Relaxed structures from a DFT study of Cr on Si's site at the Si core of the basal 90° Shockley partial in SiC (P63mc)

They can include metastable forms and reference structures, such as a clean host or a free molecule. Learned potentials proposed many of the starting structures, and made any amorphous part.

The defect in the dipole's cell (C448CrSi447, charge +1, net moment 3 μB), relaxed in r2SCAN:
896
Lattice="19.5527 -20.1928 -1.5565 17.7566 20.1928 1.5522 0 0 12.3107" pbc="T T T"
Si 8.972 -2.385 -0.185
C 8.886 -5.502 -0.064
C 17.581 -17.957 -0.02
Si 19.377 -17.337 -0.013
C 19.459 -15.446 -0.014
Si 15.959 -14.77 -0.016
Si 21.249 -14.823 -0.013
C 15.98 -12.889 -0.015
C 21.285 -12.922 -0.014
Si 14.215 -12.257 -0.015
Si 19.516 -12.285 -0.013
Si 24.854 -12.315 -0.02
C 14.208 -10.389 -0.015
C 19.52 -10.395 -0.012
C 24.863 -10.404 -0.014
Si 12.43 -9.781 -0.017
Si 17.743 -9.76 -0.012
Si 23.081 -9.763 -0.011
Si 28.431 -9.764 -0.015
C 12.41 -7.909 -0.021
C 17.718 -7.87 -0.01
C 23.068 -7.855 -0.007
C 28.435 -7.831 -0.008
Si 8.881 -7.351 -0.037
Si 14.17 -7.276 -0.013
Si 19.486 -7.242 -0.007
Si 24.848 -7.215 -0.007
Si 30.222 -7.196 -0.011
C 14.128 -5.401 -0.008
C 19.432 -5.353 -0.003
C 24.814 -5.307 -0.001
C 30.235 -5.261 -0.01
Si 10.641 -4.884 -0.019
Si 5.405 -4.813 -0.023
Si 15.872 -4.745 -0.003
Si 21.196 -4.713 -0.002
Si 32.062 -4.679 -0.011
Si 26.596 -4.65 0.014
C 10.651 -3.053 -0.008
C 5.485 -2.927 -0.02
C 15.773 -2.855 0.006
C 21.086 -2.819 0
C 32.127 -2.764 -0.014
C 26.528 -2.735 0.042
Si 13.988 -2.251 0.006
Si 3.785 -2.239 0.008
Si 19.268 -2.202 0.004
Si 24.655 -2.146 0.016
Si 30.331 -2.102 -0.023
C 13.789 -0.364 0.031
C 19.072 -0.317 0.01
C 24.419 -0.264 0.039
C 36.001 -0.299 -0.012
Si 22.59 0.345 0.026
C 4.05 -0.347 0.068
Si 5.931 0.242 0.121
Si 11.994 0.231 0.073
Si 9.407 0.205 1.202
C 8.068 -3.027 1.362
C 8.972 2.096 1.413
C 20.232 -17.979 1.529
C 22.122 -15.467 1.527
C 16.813 -15.424 1.522
Si 23.924 -14.854 1.521
Si 18.593 -14.802 1.525
C 13.332 -12.867 1.523
C 18.627 -12.909 1.525
C 23.955 -12.943 1.521
Si 16.863 -12.271 1.525
Si 22.18 -12.299 1.525
C 11.551 -10.402 1.523
C 16.861 -10.391 1.526
C 22.189 -10.4 1.527
C 27.539 -10.411 1.522
Si 9.773 -9.803 1.52
Si 15.086 -9.767 1.526
Si 20.407 -9.764 1.528
Si 25.758 -9.762 1.526
C 9.763 -7.94 1.509
C 15.062 -7.886 1.525
C 20.386 -7.865 1.532
C 25.754 -7.84 1.532
Si 11.528 -7.319 1.524
Si 16.822 -7.252 1.53
Si 22.16 -7.234 1.533
Si 27.538 -7.194 1.535
C 6.253 -5.457 1.514
C 11.506 -5.46 1.529
C 16.77 -5.368 1.535
C 22.11 -5.34 1.537
C 27.528 -5.269 1.546
Si 8.026 -4.876 1.456
Si 13.239 -4.782 1.531
Si 18.524 -4.727 1.537
Si 23.881 -4.694 1.54
Si 29.329 -4.615 1.532
C 2.881 -2.871 1.539
C 13.166 -2.892 1.544
C 18.413 -2.834 1.542
C 23.775 -2.797 1.544
C 29.337 -2.652 1.53
Si 6.369 -2.359 1.525
Si 11.395 -2.308 1.527
Si 16.611 -2.215 1.547
Si 21.941 -2.189 1.543
Si 33.098 -2.165 1.523
C 1.338 -0.316 1.546
C 21.727 -0.305 1.543
C 33.352 -0.268 1.497
Si 19.917 0.323 1.546
Si 35.167 0.346 1.521
Si 30.07 0.57 1.492
C 3.354 2.193 1.548
C 19.749 2.215 1.548
C 30.122 2.391 1.54
Si 5.185 2.795 1.543
Si 10.758 2.758 1.516
Si 16.164 2.822 1.55
Si 21.496 2.856 1.549
Si 31.905 2.955 1.536
C 5.251 4.695 1.534
C 10.693 4.661 1.531
C 16.076 4.713 1.545
C 21.413 4.74 1.547
C 31.942 4.818 1.535
Si 7.06 5.305 1.508
Si 12.475 5.317 1.541
Si 17.847 5.353 1.545
Si 23.166 5.386 1.549
Si 28.437 5.473 1.537
C 7.079 7.227 1.526
C 12.447 7.229 1.541
C 17.803 7.25 1.544
C 23.129 7.269 1.544
C 28.433 7.332 1.536
Si 10.657 7.854 1.538
Si 16.017 7.871 1.544
Si 21.35 7.88 1.544
Si 26.656 7.918 1.541
C 10.657 9.775 1.542
C 16.007 9.767 1.543
C 21.332 9.76 1.541
C 26.646 9.778 1.534
Si 14.229 10.406 1.543
Si 19.56 10.393 1.543
Si 24.868 10.382 1.537
C 24.864 12.25 1.533
C 14.246 12.316 1.546
C 19.57 12.285 1.543
Si 16.036 12.932 1.545
Si 21.346 12.896 1.54
C 16.086 14.829 1.547
C 21.385 14.779 1.541
Si 17.885 15.45 1.547
Si 16.245 17.998 1.548
Si 27.441 -2.086 1.593
C 11.157 -0.419 1.594
C 16.401 -0.33 1.564
Si 3.151 0.302 1.565
Si 14.577 0.287 1.586
Si 25.294 0.41 1.568
C 14.391 2.18 1.553
C 25.021 2.275 1.562
Si 26.731 2.952 1.566
C 26.691 4.825 1.556
C 17.992 17.349 1.552
C 6.742 -0.523 1.757
C 27.239 -0.192 1.752
C 8.275 -0.526 2.47
Si 8.805 -2.356 2.905
Si 8.88 -7.338 3.043
C 8.875 -5.478 3.019
Si 10.615 -4.828 3.049
C 30.763 -0.219 2.978
Si 32.558 0.386 3.037
Si 7.946 2.718 2.971
C 7.958 4.641 3.026
C 17.575 -17.96 3.059
Si 19.371 -17.338 3.065
C 19.456 -15.447 3.064
Si 15.955 -14.774 3.062
Si 21.246 -14.823 3.064
C 15.979 -12.892 3.063
C 21.284 -12.922 3.064
Si 14.213 -12.265 3.065
Si 19.514 -12.286 3.065
Si 24.856 -12.317 3.058
C 14.209 -10.396 3.064
C 19.519 -10.396 3.067
C 24.865 -10.405 3.064
Si 12.433 -9.786 3.061
Si 17.742 -9.762 3.067
Si 23.081 -9.765 3.067
Si 28.431 -9.763 3.063
C 12.417 -7.92 3.058
C 17.717 -7.872 3.069
C 23.067 -7.856 3.071
C 28.435 -7.831 3.072
Si 14.172 -7.277 3.063
Si 19.485 -7.243 3.071
Si 24.846 -7.216 3.072
Si 30.222 -7.195 3.068
C 14.131 -5.401 3.066
C 19.43 -5.354 3.076
C 24.81 -5.311 3.079
C 30.237 -5.26 3.071
Si 5.405 -4.819 3.063
Si 15.872 -4.743 3.074
Si 21.193 -4.715 3.077
Si 26.591 -4.651 3.089
Si 32.065 -4.683 3.068
C 5.491 -2.941 3.072
C 10.573 -2.933 3.057
C 15.771 -2.85 3.083
C 21.08 -2.822 3.082
C 32.139 -2.777 3.065
C 26.509 -2.741 3.11
Si 3.78 -2.249 3.078
Si 13.98 -2.244 3.088
Si 19.264 -2.202 3.082
Si 24.643 -2.154 3.084
Si 30.354 -2.093 3.052
C 3.968 -0.351 3.108
C 13.704 -0.363 3.143
C 19.062 -0.317 3.079
C 24.392 -0.273 3.064
C 35.994 -0.298 3.069
Si 5.765 0.239 3.145
Si 0.503 0.323 3.089
Si 17.258 0.311 3.09
Si 22.564 0.344 3.072
C 6.07 2.13 3.066
C 11.669 2.122 3.087
C 17.084 2.204 3.086
C 22.388 2.233 3.085
C 32.715 2.272 3.066
C 27.558 2.394 3.146
Si 2.491 2.83 3.09
Si 13.461 2.784 3.092
Si 18.84 2.84 3.083
Si 24.121 2.886 3.093
Si 34.497 2.883 3.072
Si 29.285 3.032 3.098
C 13.383 4.683 3.082
C 18.753 4.727 3.083
C 24.057 4.767 3.088
C 29.312 4.872 3.076
Si 9.763 5.278 3.065
Si 15.164 5.336 3.084
Si 20.512 5.368 3.083
Si 25.8 5.431 3.089
Si 31.08 5.459 3.077
C 9.761 7.208 3.075
C 15.126 7.241 3.083
C 20.47 7.257 3.081
C 25.779 7.301 3.081
Si 7.979 7.86 3.069
Si 13.336 7.862 3.082
Si 18.689 7.876 3.082
Si 24.002 7.897 3.08
Si 29.315 7.931 3.077
C 13.331 9.772 3.082
C 18.674 9.764 3.081
C 23.986 9.764 3.077
Si 11.551 10.422 3.081
Si 16.9 10.4 3.082
Si 22.213 10.386 3.079
C 16.915 12.3 3.082
C 22.216 12.267 3.079
C 11.561 12.353 3.084
Si 18.698 12.917 3.082
Si 23.988 12.868 3.072
Si 13.36 12.958 3.083
C 18.747 14.808 3.084
C 13.396 14.865 3.083
Si 20.534 15.426 3.082
Si 15.211 15.472 3.084
C 15.308 17.374 3.085
Si 18.905 17.979 3.091
Si 11.825 0.222 3.189
Si 27.767 0.559 3.425
Si 8.339 0.213 4.293
C 8.054 -3.006 4.496
Si 29.913 0.541 4.451
C 8.799 2.081 4.502
C 20.229 -17.978 4.602
Si 22.04 -17.36 4.608
C 22.121 -15.466 4.601
C 16.808 -15.43 4.6
Si 23.922 -14.852 4.595
Si 18.589 -14.806 4.603
C 13.327 -12.881 4.601
C 18.625 -12.911 4.603
C 23.954 -12.942 4.596
Si 16.86 -12.275 4.603
Si 22.18 -12.299 4.602
C 11.552 -10.403 4.599
C 16.86 -10.393 4.605
C 22.189 -10.399 4.605
C 27.538 -10.413 4.599
Si 9.773 -9.804 4.594
Si 15.086 -9.766 4.603
Si 20.408 -9.763 4.606
Si 25.758 -9.762 4.604
C 9.764 -7.942 4.581
C 15.061 -7.885 4.604
C 20.387 -7.864 4.609
C 25.755 -7.839 4.61
Si 11.526 -7.317 4.587
Si 16.822 -7.252 4.607
Si 22.162 -7.232 4.611
Si 27.538 -7.19 4.615
C 6.253 -5.463 4.596
C 11.505 -5.454 4.582
C 16.769 -5.368 4.612
C 22.113 -5.336 4.617
C 27.524 -5.257 4.628
Si 8.017 -4.867 4.555
Si 13.246 -4.793 4.605
Si 18.522 -4.726 4.615
Si 23.886 -4.688 4.62
Si 29.32 -4.604 4.607
C 2.883 -2.866 4.619
C 13.181 -2.913 4.616
C 18.412 -2.833 4.621
C 23.784 -2.788 4.63
C 29.312 -2.62 4.6
Si 11.414 -2.361 4.628
Si 6.373 -2.3 4.608
Si 16.612 -2.215 4.622
Si 21.937 -2.182 4.622
Si 33.105 -2.17 4.598
C 1.351 -0.317 4.638
C 16.414 -0.329 4.629
C 21.696 -0.3 4.601
C 33.337 -0.274 4.587
Si 14.602 0.289 4.644
Si 19.898 0.325 4.614
Si 35.152 0.344 4.606
Si 25.101 0.369 4.648
C 3.368 2.187 4.632
C 14.407 2.182 4.626
C 19.737 2.217 4.621
C 24.976 2.269 4.646
C 30.136 2.383 4.606
Si 10.689 2.685 4.6
Si 5.205 2.78 4.626
Si 16.172 2.825 4.625
Si 21.482 2.858 4.619
Si 31.891 2.943 4.61
C 10.66 4.62 4.611
C 5.258 4.685 4.614
C 16.081 4.715 4.622
C 21.408 4.743 4.62
C 26.672 4.836 4.641
C 31.943 4.813 4.611
Si 7.067 5.292 4.587
Si 12.458 5.296 4.618
Si 17.85 5.355 4.622
Si 23.156 5.4 4.617
Si 28.431 5.461 4.624
C 7.082 7.219 4.604
C 12.439 7.218 4.618
C 17.805 7.25 4.621
C 23.125 7.278 4.617
C 28.431 7.324 4.618
Si 10.655 7.854 4.614
Si 16.018 7.871 4.621
Si 21.347 7.883 4.619
Si 26.654 7.917 4.618
C 10.657 9.775 4.617
C 16.007 9.768 4.62
C 21.33 9.762 4.619
C 26.645 9.775 4.611
Si 14.229 10.408 4.619
Si 19.559 10.394 4.62
Si 24.868 10.384 4.614
C 14.246 12.318 4.62
C 19.569 12.285 4.621
C 24.865 12.254 4.61
Si 16.037 12.933 4.621
Si 21.344 12.896 4.618
C 16.086 14.83 4.621
C 21.384 14.778 4.62
Si 17.885 15.451 4.623
C 17.992 17.351 4.628
Si 16.243 17.997 4.625
Si 27.353 -2.071 4.672
C 6.592 -0.403 4.687
Si 3.177 0.297 4.665
Si 26.679 2.979 4.665
C 11.027 -0.532 4.838
C 26.871 -0.236 4.833
C 9.483 -0.553 5.513
Si 8.972 -2.385 5.97
C 30.634 -0.215 6.046
C 17.578 -17.962 6.133
Si 19.373 -17.34 6.141
C 19.457 -15.448 6.141
Si 15.946 -14.786 6.137
Si 21.247 -14.824 6.141
C 15.974 -12.899 6.14
C 21.285 -12.923 6.141
Si 14.211 -12.264 6.138
Si 19.515 -12.286 6.141
Si 24.854 -12.315 6.135
C 14.206 -10.394 6.139
C 19.52 -10.396 6.144
C 24.864 -10.404 6.142
Si 12.43 -9.781 6.137
Si 17.743 -9.761 6.143
Si 23.082 -9.762 6.144
Si 28.432 -9.768 6.139
C 12.411 -7.91 6.134
C 17.718 -7.87 6.146
C 23.071 -7.851 6.149
C 28.439 -7.839 6.145
Si 8.881 -7.351 6.118
Si 14.17 -7.275 6.142
Si 19.486 -7.242 6.148
Si 30.227 -7.208 6.135
C 8.887 -5.503 6.091
C 14.128 -5.4 6.148
C 30.249 -5.286 6.129
Si 10.641 -4.884 6.136
Si 5.404 -4.813 6.133
Si 32.07 -4.688 6.139
C 10.651 -3.053 6.148
C 5.485 -2.927 6.135
C 32.148 -2.779 6.131
Si 30.362 -2.109 6.116
C 24.23 -0.273 6.148
C 35.991 -0.3 6.143
Si 32.485 0.381 6.107
C 11.696 2.123 6.144
C 32.7 2.262 6.142
Si 7.957 2.721 6.09
Si 34.486 2.875 6.149
C 7.961 4.644 6.125
Si 9.764 5.282 6.145
Si 7.98 7.859 6.146
Si 24.852 -7.21 6.151
C 19.43 -5.352 6.153
C 24.82 -5.298 6.16
Si 15.872 -4.744 6.152
Si 21.193 -4.712 6.155
Si 26.607 -4.635 6.185
C 15.775 -2.853 6.162
C 21.077 -2.816 6.161
C 26.551 -2.698 6.243
Si 13.989 -2.25 6.162
Si 3.784 -2.239 6.164
Si 19.262 -2.198 6.161
Si 24.628 -2.131 6.187
C 13.792 -0.363 6.187
C 4.05 -0.347 6.224
C 19.061 -0.313 6.166
Si 11.996 0.231 6.229
Si 0.491 0.324 6.163
Si 17.248 0.312 6.174
Si 22.487 0.345 6.154
C 6.101 2.139 6.182
C 17.08 2.204 6.167
C 22.357 2.24 6.161
C 27.522 2.358 6.215
Si 13.474 2.796 6.156
Si 18.838 2.839 6.164
Si 24.074 2.93 6.158
Si 29.27 2.958 6.161
C 13.389 4.689 6.157
C 18.753 4.726 6.162
C 24.039 4.797 6.157
C 29.3 4.826 6.158
Si 15.168 5.339 6.159
Si 20.513 5.368 6.162
Si 25.787 5.449 6.169
Si 31.069 5.436 6.152
C 9.762 7.21 6.152
C 15.128 7.242 6.159
C 20.471 7.257 6.16
C 25.775 7.312 6.16
Si 13.337 7.861 6.156
Si 18.689 7.876 6.16
Si 23.997 7.9 6.158
Si 29.314 7.931 6.154
C 13.333 9.77 6.157
C 18.673 9.764 6.159
C 23.984 9.767 6.154
Si 11.553 10.417 6.155
Si 16.899 10.399 6.159
Si 22.211 10.387 6.157
C 11.566 12.342 6.156
C 16.914 12.3 6.16
C 22.215 12.268 6.156
Si 18.697 12.918 6.16
Si 23.989 12.865 6.151
Si 13.362 12.954 6.159
C 18.746 14.81 6.161
C 13.402 14.859 6.158
Si 20.534 15.429 6.161
Si 15.213 15.47 6.16
C 15.314 17.371 6.16
Si 18.905 17.98 6.171
Si 5.931 0.242 6.277
Si 27.164 0.546 6.517
Si 9.408 0.205 7.357
C 8.068 -3.027 7.517
Si 8.026 -4.876 7.611
Si 29.932 0.407 7.639
Si 25.077 0.532 7.596
C 8.972 2.096 7.568
C 20.231 -17.979 7.683
C 22.122 -15.468 7.682
C 16.812 -15.426 7.675
Si 23.923 -14.854 7.675
Si 18.591 -14.803 7.677
C 13.331 -12.872 7.678
C 18.626 -12.91 7.679
C 23.955 -12.943 7.676
Si 16.862 -12.273 7.677
Si 22.18 -12.298 7.679
C 11.551 -10.401 7.677
C 16.861 -10.392 7.68
C 22.189 -10.398 7.682
C 27.539 -10.413 7.677
Si 9.773 -9.802 7.675
Si 15.086 -9.767 7.678
Si 20.408 -9.763 7.683
Si 25.759 -9.763 7.681
C 9.763 -7.939 7.664
C 15.062 -7.886 7.68
C 20.387 -7.864 7.686
C 25.758 -7.841 7.687
Si 11.528 -7.319 7.679
Si 16.822 -7.251 7.684
Si 22.162 -7.231 7.688
Si 27.544 -7.202 7.687
C 6.253 -5.457 7.669
C 11.506 -5.459 7.684
C 16.77 -5.367 7.69
C 22.112 -5.336 7.693
C 27.551 -5.282 7.696
Si 13.239 -4.782 7.686
Si 18.523 -4.725 7.693
Si 23.882 -4.687 7.697
Si 29.374 -4.665 7.683
C 2.879 -2.871 7.694
C 13.167 -2.892 7.7
C 18.412 -2.831 7.701
C 23.766 -2.792 7.707
C 29.445 -2.763 7.68
Si 6.369 -2.359 7.68
Si 11.395 -2.308 7.683
Si 16.611 -2.214 7.705
Si 21.932 -2.18 7.703
Si 33.101 -2.171 7.675
Si 27.65 -2.114 7.738
C 11.158 -0.418 7.75
C 1.335 -0.317 7.701
C 16.404 -0.328 7.725
C 21.695 -0.297 7.71
C 33.329 -0.274 7.651
Si 3.149 0.302 7.72
Si 14.579 0.287 7.744
Si 19.9 0.326 7.711
Si 35.148 0.343 7.675
C 3.353 2.192 7.703
C 14.393 2.18 7.709
C 19.737 2.218 7.706
C 30.095 2.295 7.691
C 24.921 2.386 7.711
Si 5.185 2.795 7.698
Si 10.758 2.758 7.672
Si 16.166 2.822 7.707
Si 21.481 2.861 7.705
Si 31.867 2.908 7.683
Si 26.664 3.009 7.731
C 5.251 4.695 7.689
C 10.693 4.661 7.687
C 16.078 4.713 7.701
C 21.408 4.744 7.704
C 31.928 4.788 7.689
C 26.672 4.857 7.716
Si 7.06 5.305 7.663
Si 12.476 5.316 7.696
Si 17.849 5.353 7.702
Si 23.155 5.401 7.706
Si 28.431 5.47 7.691
C 7.079 7.227 7.681
C 12.448 7.228 7.696
C 17.805 7.249 7.7
C 23.125 7.279 7.7
C 28.431 7.33 7.691
Si 10.658 7.853 7.692
Si 16.018 7.87 7.699
Si 21.347 7.884 7.699
Si 26.654 7.922 7.696
C 10.659 9.773 7.695
C 16.007 9.767 7.698
C 21.33 9.762 7.697
C 26.645 9.78 7.689
Si 14.229 10.405 7.698
Si 19.559 10.394 7.698
Si 24.867 10.382 7.693
C 24.864 12.25 7.688
C 14.245 12.315 7.698
C 19.569 12.286 7.698
Si 16.035 12.932 7.699
Si 21.345 12.897 7.696
C 16.084 14.829 7.7
C 21.384 14.78 7.696
Si 17.884 15.45 7.701
C 17.99 17.349 7.706
Si 16.242 17.996 7.701
C 28.19 -0.251 7.827
C 6.743 -0.523 7.912
C 8.276 -0.526 8.625
Si 8.805 -2.356 9.06
Si 7.946 2.718 9.126
C 17.577 -17.958 9.213
Si 19.373 -17.337 9.219
C 19.456 -15.446 9.218
Si 15.963 -14.766 9.214
Si 21.247 -14.822 9.218
C 15.983 -12.886 9.218
C 21.284 -12.922 9.218
Si 14.216 -12.26 9.216
Si 19.515 -12.285 9.219
Si 24.856 -12.317 9.213
C 14.209 -10.393 9.217
C 19.52 -10.395 9.221
C 24.865 -10.405 9.219
Si 12.433 -9.785 9.216
Si 17.743 -9.761 9.22
Si 23.082 -9.763 9.221
Si 28.432 -9.767 9.219
C 12.417 -7.919 9.213
C 17.717 -7.871 9.223
C 23.071 -7.853 9.226
C 28.438 -7.838 9.227
Si 8.88 -7.337 9.199
Si 14.172 -7.277 9.217
Si 19.486 -7.242 9.226
Si 24.851 -7.213 9.226
Si 30.228 -7.209 9.229
C 8.875 -5.478 9.174
C 14.131 -5.401 9.221
C 19.431 -5.352 9.231
C 24.822 -5.303 9.229
C 30.252 -5.288 9.237
Si 5.405 -4.819 9.219
Si 10.615 -4.828 9.204
Si 15.871 -4.742 9.229
Si 21.194 -4.711 9.234
Si 32.075 -4.693 9.226
Si 26.609 -4.649 9.218
C 5.49 -2.941 9.227
C 10.573 -2.933 9.212
C 15.77 -2.85 9.239
C 21.08 -2.817 9.242
C 32.161 -2.789 9.229
C 26.559 -2.723 9.201
Si 3.779 -2.249 9.233
Si 13.979 -2.244 9.244
Si 19.265 -2.2 9.242
Si 24.671 -2.128 9.209
Si 30.388 -2.116 9.22
C 35.987 -0.299 9.224
C 24.407 -0.243 9.193
C 30.763 -0.232 9.176
Si 0.5 0.323 9.244
Si 22.567 0.354 9.227
Si 32.544 0.38 9.203
C 6.07 2.13 9.221
C 11.669 2.122 9.243
C 17.086 2.205 9.246
C 22.372 2.241 9.247
C 32.716 2.266 9.219
Si 2.49 2.83 9.245
Si 13.461 2.784 9.248
Si 18.842 2.84 9.245
Si 34.494 2.88 9.222
Si 29.292 3.016 9.217
C 7.958 4.641 9.181
C 13.384 4.683 9.238
C 18.754 4.727 9.242
C 29.309 4.861 9.224
Si 9.763 5.278 9.22
Si 15.165 5.335 9.24
Si 20.514 5.368 9.244
Si 31.079 5.452 9.226
C 9.761 7.208 9.23
C 15.127 7.24 9.238
C 20.471 7.257 9.24
C 25.776 7.315 9.239
Si 7.98 7.859 9.224
Si 13.337 7.861 9.237
Si 18.689 7.876 9.239
Si 23.998 7.901 9.24
Si 29.315 7.932 9.229
C 13.333 9.77 9.238
C 18.673 9.764 9.237
C 23.984 9.767 9.234
Si 11.553 10.419 9.236
Si 16.899 10.4 9.237
Si 22.211 10.388 9.235
C 11.564 12.346 9.238
C 16.914 12.3 9.238
C 22.215 12.269 9.234
Si 18.696 12.918 9.238
Si 23.988 12.868 9.227
Si 13.361 12.954 9.238
C 18.745 14.809 9.24
C 13.4 14.858 9.238
Si 20.533 15.426 9.238
Si 15.212 15.47 9.239
C 15.311 17.372 9.24
Si 18.902 17.979 9.247
C 3.968 -0.351 9.262
C 13.705 -0.363 9.3
C 19.071 -0.315 9.252
Si 5.764 0.24 9.3
Si 11.825 0.222 9.345
Si 17.262 0.312 9.255
C 27.542 2.383 9.263
Si 24.085 2.929 9.262
C 24.044 4.798 9.256
Si 25.79 5.452 9.252
Si 27.787 0.568 9.447
Si 8.339 0.213 10.448
C 9.764 -7.941 10.737
Si 11.526 -7.317 10.743
C 11.505 -5.454 10.737
Si 8.017 -4.867 10.71
C 8.054 -3.006 10.651
C 26.891 -0.295 10.725
Si 29.986 0.59 10.651
C 8.799 2.081 10.658
C 30.163 2.42 10.75
Si 7.067 5.292 10.743
C 20.231 -17.977 10.758
C 22.122 -15.465 10.756
C 16.813 -15.422 10.755
Si 23.923 -14.852 10.751
Si 18.594 -14.802 10.758
C 13.334 -12.865 10.756
C 18.627 -12.908 10.758
C 23.954 -12.942 10.752
Si 16.864 -12.269 10.758
Si 22.18 -12.298 10.756
C 11.552 -10.401 10.755
C 16.861 -10.39 10.759
C 22.189 -10.399 10.76
C 27.538 -10.413 10.755
Si 9.774 -9.803 10.75
Si 15.086 -9.764 10.757
Si 20.408 -9.762 10.76
Si 25.758 -9.762 10.758
C 15.061 -7.884 10.758
C 20.389 -7.862 10.764
C 25.755 -7.84 10.764
Si 16.822 -7.251 10.762
Si 22.164 -7.23 10.765
Si 27.538 -7.193 10.764
C 6.254 -5.463 10.751
C 16.769 -5.368 10.767
C 22.119 -5.332 10.769
C 27.525 -5.26 10.771
Si 13.245 -4.793 10.76
Si 18.523 -4.726 10.771
Si 23.894 -4.681 10.768
Si 29.325 -4.615 10.76
C 2.883 -2.866 10.774
C 13.181 -2.914 10.771
C 18.411 -2.834 10.778
C 23.806 -2.775 10.766
C 29.321 -2.632 10.753
Si 11.413 -2.361 10.783
Si 6.373 -2.299 10.763
Si 16.612 -2.216 10.779
Si 21.956 -2.182 10.774
Si 33.106 -2.17 10.762
Si 27.372 -2.119 10.78
C 6.591 -0.403 10.842
C 1.352 -0.317 10.791
C 16.414 -0.33 10.788
C 21.759 -0.297 10.784
C 33.342 -0.273 10.753
Si 3.177 0.297 10.819
Si 14.602 0.289 10.801
Si 19.928 0.326 10.786
Si 35.159 0.346 10.765
Si 25.17 0.396 10.782
C 3.368 2.187 10.787
C 14.408 2.182 10.782
C 19.747 2.216 10.786
C 24.993 2.28 10.781
Si 10.689 2.685 10.755
Si 5.205 2.78 10.781
Si 16.173 2.825 10.782
Si 21.492 2.855 10.79
Si 26.699 2.977 10.811
Si 31.913 2.965 10.752
C 10.66 4.62 10.766
C 5.258 4.685 10.769
C 16.081 4.714 10.779
C 21.412 4.741 10.785
C 26.68 4.84 10.784
C 31.953 4.828 10.764
Si 12.458 5.296 10.773
Si 17.85 5.355 10.779
Si 23.16 5.399 10.792
Si 28.435 5.47 10.771
C 7.082 7.219 10.759
C 12.439 7.217 10.774
C 17.805 7.25 10.777
C 23.125 7.277 10.782
C 28.433 7.331 10.769
Si 10.656 7.854 10.77
Si 16.018 7.871 10.776
Si 21.347 7.883 10.779
Si 26.655 7.92 10.775
C 10.659 9.774 10.774
C 16.007 9.768 10.776
C 21.33 9.762 10.775
C 26.645 9.778 10.768
Si 14.229 10.407 10.776
Si 19.559 10.394 10.776
Si 24.868 10.385 10.77
C 14.245 12.318 10.778
C 19.568 12.285 10.776
C 24.865 12.255 10.765
Si 16.036 12.933 10.777
Si 21.344 12.896 10.774
C 16.084 14.83 10.779
C 21.383 14.778 10.775
Si 17.884 15.452 10.78
C 17.99 17.352 10.785
Si 16.24 17.997 10.781
C 11.026 -0.532 10.993
C 9.483 -0.553 11.669
C 30.626 -0.197 12.236
Si 7.957 2.722 12.245
Si 0.498 0.325 12.318
Si 17.253 0.311 12.329
Cr 27.896 0.421 12.257
Si 32.537 0.406 12.278
C 6.101 2.139 12.338
C 11.695 2.123 12.299
C 17.083 2.203 12.324
C 22.396 2.233 12.327
C 32.708 2.282 12.3
C 27.58 2.392 12.328
Si 2.488 2.834 12.319
Si 13.473 2.796 12.311
Si 18.842 2.838 12.323
Si 24.129 2.887 12.331
Si 34.5 2.886 12.305
Si 29.293 3.02 12.293
C 7.961 4.644 12.281
C 13.388 4.69 12.313
C 18.753 4.726 12.319
C 24.06 4.767 12.325
C 29.32 4.869 12.307
Si 9.764 5.282 12.3
Si 15.167 5.339 12.314
Si 20.513 5.366 12.32
Si 25.803 5.434 12.328
Si 31.085 5.461 12.304
C 9.762 7.211 12.308
C 15.127 7.242 12.314
C 20.47 7.256 12.317
C 25.779 7.303 12.316
Si 7.98 7.859 12.302
Si 13.337 7.861 12.312
Si 18.689 7.876 12.316
Si 24.002 7.897 12.317
Si 29.316 7.933 12.308
C 13.333 9.77 12.313
C 18.674 9.764 12.315
C 23.986 9.765 12.311
Si 11.553 10.417 12.316
Si 16.899 10.4 12.315
Si 22.213 10.386 12.313
C 11.566 12.342 12.322
C 16.914 12.3 12.316
C 22.216 12.267 12.311
Si 18.697 12.918 12.315
Si 23.989 12.865 12.306
Si 13.362 12.954 12.319
C 18.746 14.81 12.317
C 13.402 14.86 12.323
Si 20.534 15.429 12.317
Si 15.213 15.47 12.32
C 15.314 17.372 12.323
Si 18.906 17.98 12.327
